Calculated properties

Calculations on Er2Rh3Ge (space group R-3m) with DFT-r2SCAN yield an E_form of -0.98 eV atom⁻¹.
With DFT-r2SCAN, we obtain for Co₆Fe (space group C2/m) an E_form of -0.06 eV atom⁻¹.
As measured, V2O5 (Pmmn) has a formation enthalpy of -373 kcal/mol (298 K). Calculations on β-V2O5 (space group P21/m) with r2SCAN+D4 yield an E_form of -2.49 eV atom⁻¹.
Calculations on FeHg₄Ag₈Ge₃O₁₆ (space group C2) with DFT-r2SCAN yield an E_form of -0.73 eV atom⁻¹.
Calculations on RhN (space group Fm-3m) with DFT-r2SCAN yield an E_form of 0.79 eV atom⁻¹.
Calculations on Ti₂HfGe (space group P4₂/n) (no spin) with r2SCAN+rVV10 yield an E_form of -0.48 eV atom⁻¹.
Calculations on W2CuAl5 (space group P-4m2) with r2SCAN+rVV10 yield an E_form of -0.18 eV atom⁻¹.
Calculations on CuSiSbTe (space group R3m) with r2SCAN+rVV10 yield an E_form of 0.02 eV atom⁻¹.
Calculations on Zr₂SiAsTe₂ (space group P4̄m2) with optB86b-vdW yield an E_form of -0.88 eV atom⁻¹.
Calculations on In₂ZnGeO₆ (space group R3) with DFT-r2SCAN yield an E_form of -1.77 eV atom⁻¹.
With DFT-r2SCAN, we obtain for Sc5Rh2Al4 (space group Pbam) an E_form of -0.72 eV atom⁻¹.
Calculations on Ag2SnTeS2 (space group Pna21) (no spin) with r2SCAN+rVV10 yield an E_form of -0.24 eV atom⁻¹.
Calculations on Al₇GaP₈ (space group F4̄3m) with r2SCAN+rVV10 yield an E_form of -0.70 eV atom⁻¹.
With DFT-r2SCAN, we obtain for TiCo4Be3 (space group P4/mmm) an E_form of -0.25 eV atom⁻¹.
Calculations on AlMn₅ (space group Cmmm) with DFT-r2SCAN yield an E_form of -0.10 eV atom⁻¹.
Calculations on IrHo₂Ge (space group P2₁/m) with DFT-r2SCAN yield an E_form of -0.98 eV atom⁻¹.
With DFT-r2SCAN, we obtain for Au₂Pt₂Mg₇ (space group I4/mmm) an E_form of -0.59 eV atom⁻¹.
With DFT-r2SCAN, we obtain for Cu₉SbAs₂S₁₂ (space group I4̄2m) an E_form of -0.30 eV atom⁻¹.
Calculations on Sn₂CuRh₂ (space group Pmma) with r2SCAN+rVV10 yield an E_form of -0.37 eV atom⁻¹.
Calculations on Ir₂Hg₂O₇ (space group Fd3̄m) with DFT-r2SCAN yield an E_form of -0.71 eV atom⁻¹.
Calculations on Na2ZnSe2 (space group Ibam) with r2SCAN+rVV10 yield an E_form of -1.10 eV atom⁻¹.
With DFT-r2SCAN, we obtain for Th₄MnO₄Se₅ (space group I4/mmm) an E_form of -2.85 eV atom⁻¹.
Calculations on Cu8Hg3Ge4RuTe8S8 (space group Imm2) with DFT-r2SCAN yield an E_form of -0.19 eV atom⁻¹.
Calculations on TiMgDy₂O₆ (space group P2₁/c) with r2SCAN0 yield an E_form of -3.67 eV atom⁻¹.